First-principles data

PET-OMat-S (machine-learned potential) run on Nb3MoWAl (Cm) finished: polycrystalline shear wave velocity = 2.450 km s⁻¹, ΘD (elastic) = 318.4 K
MACE-MPA-0+D3(BJ) (machine-learned potential) run on Ca2Ti3PbO10 (P-1) finished: polycrystalline shear wave velocity = 3.109 km s⁻¹, ΘD (elastic) = 438.1 K
GGA-PBEsol run on HfZrAl (P6_3/mmc) finished: polycrystalline shear wave velocity = 2.680 km s⁻¹, ΘD (elastic) = 329.3 K
PET-OMAD-S (machine-learned potential) run on ordered Hf0.5Zr0.5Si2 (P-1) finished: polycrystalline shear wave velocity = 3.759 km s⁻¹, ΘD (elastic) = 489.9 K
GGA-PBEsol run on BaSn2O3 (C2/c) finished: polycrystalline shear wave velocity = 1.778 km s⁻¹, ΘD (elastic) = 217.2 K
PET-OMat-S (machine-learned potential) run on Co2Ni4Al9 (R3) finished: polycrystalline shear wave velocity = 4.050 km s⁻¹, ΘD (elastic) = 558.8 K
GGA-PBEsol run on Ba3As2S8 (P-3m1) finished: polycrystalline shear wave velocity = 2.074 km s⁻¹, ΘD (elastic) = 233.1 K
r²SCAN run on Ba3Sr5Ca2Zn2 (Imm2) finished: polycrystalline shear wave velocity = 1.631 km s⁻¹, ΘD (elastic) = 149.7 K
MACE-MPA-0 (machine-learned potential) run on Ca4Mg2Co3Rh (C2) finished: polycrystalline shear wave velocity = 2.275 km s⁻¹, ΘD (elastic) = 270.4 K
GGA-PBEsol run on Ti3NbCo4Cu2 (Amm2) finished: polycrystalline shear wave velocity = 3.006 km s⁻¹, ΘD (elastic) = 427.2 K
GGA-PBEsol run on LaCoBC (P4/nmm) finished: polycrystalline shear wave velocity = 2.766 km s⁻¹, ΘD (elastic) = 390.5 K
PET-OMat-S (machine-learned potential) run on Zr10Ga2CdIn3 (Fmm2) finished: polycrystalline shear wave velocity = 2.264 km s⁻¹, ΘD (elastic) = 270.6 K
SOGGA run on CaMgAgGaSe4 (I-4) finished: polycrystalline shear wave velocity = 1.357 km s⁻¹, ΘD (elastic) = 153.2 K
SevenNet-0 (machine-learned potential) run on Ni6CuAgSnPb11 (Pm) finished: polycrystalline shear wave velocity = 1.297 km s⁻¹, ΘD (elastic) = 153.8 K
MACE-MPA-0+D3(BJ) (machine-learned potential) run on ordered IrSbTe0.75S0.25 (R3) finished: polycrystalline shear wave velocity = 2.685 km s⁻¹, ΘD (elastic) = 321.9 K
SevenNet-l3i5 (machine-learned potential) run on YLuCu4O8 (I-4) finished: polycrystalline shear wave velocity = 2.767 km s⁻¹, ΘD (elastic) = 417.2 K
PET-OMat-S (machine-learned potential) run on Nb2CoIr5 (I4/mmm) finished: polycrystalline shear wave velocity = 3.249 km s⁻¹, ΘD (elastic) = 437.6 K
MACE-MPA-0 (machine-learned potential) run on Ac4O4Br3Cl (I4mm) finished: polycrystalline shear wave velocity = 1.978 km s⁻¹, ΘD (elastic) = 231.0 K
SevenNet-0 (machine-learned potential) run on MgZr3Ir2NiAlGa (Pm) finished: polycrystalline shear wave velocity = 1.487 km s⁻¹, ΘD (elastic) = 193.5 K
EAM (force field) run on Fe2Co8Ni5Pd (Cm) finished: polycrystalline shear wave velocity = 2.598 km s⁻¹, ΘD (elastic) = 385.8 K
PET-OMAD-S (machine-learned potential) run on Sc5GeSe2S3 (C2/m) finished: polycrystalline shear wave velocity = 3.394 km s⁻¹, ΘD (elastic) = 412.4 K
PET-OMat-S (machine-learned potential) run on Sr2La6Li3Mg (I4mm) finished: polycrystalline shear wave velocity = 1.631 km s⁻¹, ΘD (elastic) = 165.4 K
SevenNet-0 (machine-learned potential) run on Hf2ZrTiPd4Ge8 (I4mm) finished: polycrystalline shear wave velocity = 1.924 km s⁻¹, ΘD (elastic) = 250.4 K
SevenNet-0 (machine-learned potential) run on V5FeC2 (Pmn21) finished: polycrystalline shear wave velocity = 2.956 km s⁻¹, ΘD (elastic) = 451.8 K